DFT results

Pb3Sn2HgS6 [C2/m]
functional: DFT (PBEsol)
formation enthalpy: -0.44 eV/atom

trigonal In₅GaN₃As₃ [P3m1]
functional: DFT (PBEsol)
formation enthalpy: 0.22 eV/atom

cubic Pd₃Cd₇ [Im3̄m]
functional: TM
formation enthalpy: -0.12 eV/atom

tetragonal CeAu₄ZnGa [P4₂/mmc]
functional: DFT (PBEsol)
formation enthalpy: -0.47 eV/atom

orthorhombic ZrO₂ [Pbcn]
functional: N12
formation enthalpy: -3.40 eV/atom
experimental value: ZrO2 (α, monoclinic, P21/c): formation enthalpy = -263.04 kcal/mol (single crystal, 298.15 K)

MnFe4Pt3Ni4 [Pmmm]
functional: optB88-vdW
remark: doubtful: it includes the strain energy of another functional's geometry
formation enthalpy: -0.14 eV/atom

Co2Rh3Al4 [Pmmm]
functional: r2SCAN meta-GGA
remark: doubtful: it includes the strain energy of another functional's geometry
formation enthalpy: -0.38 eV/atom

tetragonal Li₃MgGa₄ [P4̄m2]
functional: DFT (PBEsol)
formation enthalpy: -0.22 eV/atom